First-principles data

BaCdGaGe2 (I-4m2) / r²SCAN / c-axis resistivity–mean free path product: 64.97 10⁻¹⁶ Ω m²
NiZnSi (P4_2/mmc) / r²SCAN / c-axis resistivity–mean free path product: 8.789 10⁻¹⁶ Ω m²
SrZn2PtGe (I4mm) / r²SCAN / c-axis resistivity–mean free path product: 14.32 10⁻¹⁶ Ω m²
Hf2NbCN2 (I4mm) / r²SCAN / c-axis resistivity–mean free path product: 26.30 10⁻¹⁶ Ω m²
SrAl2SiSn (P3m1) / r²SCAN / c-axis resistivity–mean free path product: 146.1 10⁻¹⁶ Ω m²
Sr4CuAu (P4/mmm) / GGA-PBEsol (remark: doubtful) / c-axis resistivity–mean free path product: 17.05 10⁻¹⁶ Ω m²
HfNbO4 (I-4m2), at 12 GPa / GGA-PBEsol / c-axis resistivity–mean free path product: 21.24 10⁻¹⁶ Ω m²
Co2Zn2Si (P-3m1), on the lattice of Co2Al2Si / GGA-PBEsol / c-axis resistivity–mean free path product: 27.61 10⁻¹⁶ Ω m²
GeSiC (P3m1), at 1.5 GPa / r²SCAN / c-axis resistivity–mean free path product: 25.97 10⁻¹⁶ Ω m²
Y2TaNbSi2 (P-4m2) / r²SCAN / c-axis resistivity–mean free path product: 13.63 10⁻¹⁶ Ω m²
Sr3InO (Pm-3m), +2% biaxial strain in the (001) plane / GGA-PBEsol / c-axis resistivity–mean free path product: 16.85 10⁻¹⁶ Ω m² / total energy per atom referenced to zero strain: 1.613 meV per atom / average in-plane stress (tensile positive): 0.606 GPa
ScInC (R-3m) / r²SCAN (remark: doubtful: the cells may differ in a second way, such as a distortion that only some of them made, so their differences needn't come from the stated change) / c-axis resistivity–mean free path product: 19.38 10⁻¹⁶ Ω m²